{"formula": "NbWTe₄", "sg": "P6̄m2, hexagonal", "case": "neutral tellurium vacancy (next to 3 Nb), 24-site supercell, all Δμ = 0 relative to the elemental phases", "xc": "MACE-MPA-0 (machine-learned potential)", "remark": "doubtful: it includes the strain energy of another functional's geometry", "defect formation enthalpy ΔHf [eV]": 2.39}
{"formula": "magnesia (MgO)", "case": "neutral lithium interstitial, 54-atom supercell, O-rich conditions", "xc": "r2SCAN meta-GGA", "remark": "doubtful: it includes the strain energy of another functional's geometry", "defect formation enthalpy ΔHf [eV]": 6.00}
{"formula": "wurtzite-derived magnesium germanium nitride", "case": "neutral magnesium vacancy, 32-site supercell, all Δμ = 0 relative to the elemental phases", "xc": "PET-OMat-S (machine-learned potential)", "defect formation enthalpy ΔHf [eV]": 6.26}
{"formula": "SrMgSe₂", "sg": "R3̄m, rhombohedral", "case": "neutral magnesium vacancy, 28-atom supercell under -1.5% (0001) biaxial strain ({111} of the parent cubic lattice), pure-element chemical potentials", "xc": "SevenNet-0 (machine-learned potential)", "defect formation enthalpy ΔHf [eV]": 4.07}
{"formula": "Fe₄Co₃Pd", "sg": "Im3̄m, cubic", "case": "neutral cobalt vacancy, 32-site supercell, all Δμ = 0 relative to the elemental phases", "xc": "r2SCAN meta-GGA", "remark": "doubtful: it includes the strain energy of another functional's geometry", "defect formation enthalpy ΔHf [eV]": 1.77}
{"formula": "ordered ZnSi₀.₇₅Ge₀.₂₅N₂", "sg": "P1, triclinic", "case": "neutral zinc vacancy (site 1 of 4), 32-site supercell, all Δμ = 0 relative to the elemental phases", "xc": "MACE-MPA-0+D3(BJ) (machine-learned potential)", "defect formation enthalpy ΔHf [eV]": 3.78}
{"formula": "ordered Ge₁.₅Si₁.₅N₄", "sg": "P6̄, hexagonal", "case": "neutral nitrogen vacancy (next to 3 Si), 28-site supercell, all Δμ = 0 relative to the elemental phases", "xc": "DFT-LDA", "remark": "doubtful: it includes the strain energy of another functional's geometry", "defect formation enthalpy ΔHf [eV]": 6.21}
{"formula": "ordered Ge₀.₇Si₀.₃", "sg": "Cm, monoclinic", "case": "neutral germanium vacancy (site 7 of 7), 30-atom supercell, Ge-rich conditions", "xc": "DFT-LDA", "remark": "doubtful: it includes the strain energy of another functional's geometry", "defect formation enthalpy ΔHf [eV]": 2.66}
{"formula": "CoNiSi2", "sg": "Pmc21", "case": "neutral Si vacancy (next to 4 Co, 2 Ni and 2 Si), 32-atom cell, from the pure elements", "xc": "r2SCAN meta-GGA", "remark": "doubtful: it includes the strain energy of another functional's geometry", "defect formation enthalpy ΔHf [eV]": 3.05}
{"formula": "ordered GaSe₀.₅S₀.₅", "sg": "R3m, rhombohedral", "case": "neutral sulfur self-interstitial, 52-site supercell, all Δμ = 0 relative to the elemental phases", "xc": "PBE+D3(BJ)", "defect formation enthalpy ΔHf [eV]": 0.14}
{"formula": "Si₂CGe", "sg": "P3m1, trigonal", "case": "neutral carbon vacancy, 36-site supercell, all Δμ = 0 relative to the elemental phases", "xc": "DFT (PBE)", "remark": "doubtful: it includes the strain energy of another functional's geometry", "defect formation enthalpy ΔHf [eV]": -2.57}
{"formula": "zinc telluride (ZnTe)", "case": "neutral oxygen interstitial, 32-site supercell, all Δμ = 0 relative to the elemental phases", "xc": "PBE+D3", "remark": "doubtful: it includes the strain energy of another functional's geometry", "defect formation enthalpy ΔHf [eV]": -0.21}